substitution of Si by As at the coincidence interface formed by the Si-terminated (111) surface of CoSi₂ and the (0001) surface of Ti, one solute atom per 0.86 nm², matched at 7:12 surface cells, rotated by 10.9°, Ti strained by -2.2% and -2.2% | r2SCAN (remark: not checked against measurements; an idealized interface, with no sites tried inside the Ti; the partner has distorted; the host has moments that may be an artifact; the interface was relaxed in a higher electronic state) | segregation energy at the most stable site, relative to a substitutional site in bulk CoSi₂ (negative = favorable segregation): -0.71 eV
S substituting for Si at the Σ9 (221)[1-10] symmetric tilt grain boundary in fluorite CoSi2, substituting for Si 2.8 Å from the boundary plane, one solute atom per 1.27 nm² | r2SCAN (remark: not checked against measurements) | E_seg vs. substitutional solute in bulk CoSi₂ (E_seg < 0: segregation favored): -0.27 eV
P substituting for Co at the coincidence interface of Si-terminated CoSi2(111) with Ru(0001), one solute atom per 0.86 nm², matched at 7:13 surface cells, rotated by 5.2°, Ru strained by 2% and 2% | r2SCAN (remark: not checked against measurements; an idealized interface, with no sites tried inside the Ru) | segregation energy at the most stable site, relative to a substitutional site in bulk CoSi₂ (negative = favorable segregation): -0.40 eV
S substituting for Si at the coincidence interface of Si-terminated CoSi2(111) with two sheets of graphene, substituting on the most compressed Si site, one solute atom per 1.10 nm², matched at 3:7 surface cells, rotated by 10.9°, graphene strained by 0.1% and 0.1% | r2SCAN+rVV10 (remark: not checked against measurements; an idealized interface, with no sites tried inside the graphene) | E_seg vs. substitutional solute in bulk CoSi₂ (E_seg < 0: segregation favored): -0.16 eV
Al substituting for Co at the coincidence interface of Si-terminated CoSi2(111) with N-terminated WC-type TaN(0001), substituting for Co 0.7 Å from the interface plane, one solute atom per 0.86 nm², matched at 7:12 surface cells, rotated by 10.9°, TaN strained by -2.2% and -2.2% | r2SCAN (remark: not checked against measurements; an idealized interface, with no sites tried inside the TaN; a lower structure may exist; the clean interface may be only metastable; the solute relaxes over 1 Å off that site) | E_seg vs. substitutional solute in bulk CoSi₂ (E_seg < 0: segregation favored): -2.00 eV
Co substituting for Si at the coincidence interface of Si-terminated CoSi2(111) with N-terminated wurtzite AlN(000-1), substituting for Si 3.2 Å from the interface plane, one antisite atom per 1.10 nm², matched at 9:13 surface cells, rotated by 13.9°, AlN strained by 0.7% and 0.7% | r2SCAN (remark: not checked against measurements; an idealized interface, with no sites tried inside the AlN; the antisite atom relaxes over 1 Å off that site) | E_seg vs. substitutional solute in bulk CoSi₂ (E_seg < 0: segregation favored): -0.62 eV
Ti_Si substitutional defect at the coincidence-site-lattice interface of Si-terminated CoSi₂(111) with β-phase Si₃N₄(0001), one solute atom per 0.49 nm², matched at 4:1 surface cells, rotated by 0°, Si3N4 strained by -1.2% and -1.2% | PBEsol (remark: not checked against measurements; an idealized interface, with no sites tried inside the Si3N4) | segregation energy at the most stable site, relative to a substitutional site in bulk CoSi₂ (negative = favorable segregation): -0.19 eV